Task: estimate the r²SCAN ΔSCF on r²SCAN+rVV10 geometries result for a surface Hf atom (bonded to 6 O, and to N of the adsorbate; 0.8 Å below the adsorbate-free surface's top heavy atom; one of 2 alike) beside intact adsorbed Hf(NMe2)4 on clean (-111) face of HfO2 in the monoclinic phase (surface coverage 0.76 nm⁻²) (remark: its lab check passed, but had no case like this; its calibration, in a metal, may not carry over; less sure for a transition metal in a compound).
Answer: Hf 4f7/2 XPS peak position on a binding-energy scale zeroed at the adsorbate-free surface's vacuum level and calibrated with one measured line 21.34 eV

Q: What does PBEsol ΔSCF on r²SCAN+rVV10 geometries give for a Hf atom (in C6H20Hf2N3O3; bonded to 3 O, and to 2 O of the surface) of the adsorbed product of the step Hf-O-H* + Hf(NMe2)4 → Hf-O-Hf(NMe2)3* + HNMe2 (earlier: HfCl4 binds at O-H and loses Cl as HCl, then H2O replaces the grafted group's Cl with OH, releasing HCl (three times)) on hydroxylated α-cristobalite SiO2(101) (single silanols, 4.9 OH/nm²) (surface coverage 0.61 nm⁻²) (remark: its lab check passed, but had no case like this; its calibration, in a metal, may not carry over; the product may have lower forms; less sure, as electrons probably drifted into a level that the hole pulls down; less sure for a transition metal in a compound)?
A: The Hf 4f7/2 XPS peak position on a binding-energy scale zeroed at the adsorbate-free surface's vacuum level and calibrated with one measured line is 22.06 eV.